First-principles data

[BEEF-vdW on rev-vdW-DF2 geometries] bare Mo(110) surface, ordered monolayer of the phosphonic acid C6H7O3P (R-PO(OH)2 → RPO3* + H2, R = phenyl), 4.09 molecules per square nanometre, with 2 in the computational cell (remark: this kind of calculation missed its lab check; such changes were mostly too negative): work function shift relative to the uncoated surface = -1.49 eV
[rev-vdW-DF2] α-quartz SiO2(0001) with a surface concentration of geminal silanols of 9.7 × 10¹⁴ cm⁻², ordered monolayer of the aminosilane C14H16F17NSi (O-H* + R-SiMe2(NMe2) → O-SiMe2R* + HNMe2, R = 1H,1H,2H,2H-perfluorodecyl), 3.25 molecules per square nanometre, with 2 in the computational cell (remark: this kind of calculation missed its lab check; such changes were mostly too negative): work function change upon coating (vacuum level shift, no band bending) = 0.46 eV
[r2SCAN+rVV10 on rev-vdW-DF2 geometries] (-111) face of bare monoclinic HfO2, ordered monolayer of the carboxylic acid C11H5F17O2 (R-COOH → RCOO* + H*, R = 1H,1H,2H,2H-perfluorodecyl, H* on a surface anion), 3.44 molecules per square nanometre, with 3 in the computational cell (remark: this kind of calculation missed its lab check; such changes were mostly too negative): work function change upon coating (vacuum level shift, no band bending) = -0.47 eV
[rev-vdW-DF2] bare W(110) surface, ordered monolayer of the carboxylic acid C13H10O2 (R-COOH → RCOO* + ½ H2, R = biphenyl-4-yl), 4.04 molecules per square nanometre, with 2 in the computational cell (remark: this kind of calculation missed its lab check; such changes were mostly too negative): work function shift relative to the uncoated surface = -1.89 eV
[BEEF-vdW on rev-vdW-DF2 geometries] bare TiN(100), ordered monolayer of the thiol C2H6S (R-SH → RS* + ½ H2, R = ethyl), 3.74 molecules per nm², 1 per cell (remark: this kind of calculation missed its lab check; such changes were mostly too negative): work function shift relative to the uncoated surface = 0.98 eV
[rev-vdW-DF2] bare Cu(111) surface, ordered monolayer of the amine C18H39N (R-NH2 → RNH2*, R = octadecyl), 3.64 molecules per square nanometre, with 1 in the computational cell (remark: this kind of calculation missed its lab check; such changes were mostly too negative): work function shift relative to the uncoated surface = -2.40 eV
[r2SCAN+rVV10 on rev-vdW-DF2 geometries] bare (101) surface of anatase TiO2, ordered monolayer of the thiol C10H5F17S (R-SH → RS* + H*, R = 1H,1H,2H,2H-perfluorodecyl, H* on a surface anion), 2.07 molecules per square nanometre, with 2 in the computational cell (remark: this kind of calculation missed its lab check; such changes were mostly too negative; protons moved, so the layer isn't quite the equation's product): work function change upon coating (vacuum level shift, no band bending) = -0.26 eV
[BEEF-vdW on rev-vdW-DF2 geometries] surface-hydroxylated alpha-Al2O3(0001) with bridged OH groups at an areal density of 15.3 nm⁻², ordered monolayer of the aminosilane C10H17NSi (O-H* + R-SiMe2(NMe2) → O-SiMe2R* + HNMe2, R = phenyl), 2.56 molecules per square nanometre, with 2 in the computational cell (remark: this kind of calculation missed its lab check; such changes were mostly too negative): work function change upon coating (vacuum level shift, no band bending) = 0.25 eV
[rev-vdW-DF2] (-111) face of bare monoclinic ZrO2, ordered monolayer of the phosphonic acid C2H7O3P (R-PO(OH)2 → RPO3H* + H*, R = ethyl, H* on a surface anion), 4.51 molecules per square nanometre, with 2 in the computational cell (remark: this kind of calculation missed its lab check; such changes were mostly too negative; a proton has passed between the heads, so the equation gives their average form): work function change upon coating (vacuum level shift, no band bending) = -1.14 eV
[optB88-vdW on rev-vdW-DF2 geometries] (001) face of bare monoclinic WO3, ordered monolayer of the alcohol C12H26O (R-OH → RO* + H*, R = dodecyl, H* on a surface anion), 1.84 molecules per square nanometre, with 1 in the computational cell (remark: this kind of calculation missed its lab check; such changes were mostly too negative; protons moved, so the layer isn't quite the equation's product): work function change upon coating (vacuum level shift, no band bending) = -1.11 eV
[BEEF-vdW on rev-vdW-DF2 geometries] bare Cu2O(111), ordered monolayer of the phosphonic acid C2H7O3P (R-PO(OH)2 → RPO3H* + H*, R = ethyl, H* on a surface anion), 3.23 molecules per nm², 1 per cell (remark: this kind of calculation missed its lab check; such changes were mostly too negative; a non-stoichiometric surface may be more stable; includes a rearrangement of the surface): work function change upon coating (vacuum level shift, no band bending) = -0.87 eV
[BEEF-vdW on rev-vdW-DF2 geometries] bare Co(0001) surface, ordered monolayer of the sulfonic acid C12H26O3S (R-SO3H → RSO3* + ½ H2, R = dodecyl), 3.17 molecules per square nanometre, with 1 in the computational cell (remark: this kind of calculation missed its lab check; such changes were mostly too negative): work function shift relative to the uncoated surface = 0.05 eV
[r2SCAN+rVV10 on rev-vdW-DF2 geometries] bare Ta(110) surface, ordered monolayer of the phosphonic acid C6H7O3P (R-PO(OH)2 → RPO3H* + ½ H2, R = phenyl), 4.35 molecules per square nanometre, with 2 in the computational cell (remark: this kind of calculation missed its lab check; such changes were mostly too negative): work function shift relative to the uncoated surface = -3.02 eV
[r2SCAN+rVV10 on rev-vdW-DF2 geometries] bare Ru(0001) surface, ordered monolayer of the phosphonic acid C6H7O3P (R-PO(OH)2 → RPO3H* + ½ H2, R = phenyl), 3.97 molecules per square nanometre, with 2 in the computational cell (remark: this kind of calculation missed its lab check; such changes were mostly too negative): work function shift relative to the uncoated surface = -2.66 eV
[BEEF-vdW on rev-vdW-DF2 geometries] bare Ag(111) surface, ordered monolayer of the thiol C2H6S (R-SH → RS* + ½ H2, R = ethyl), 3.97 molecules per square nanometre, with 2 in the computational cell (remark: this kind of calculation missed its lab check; without the metal adatoms that real thiolates bind; such changes were mostly too negative): work function shift relative to the uncoated surface = -0.38 eV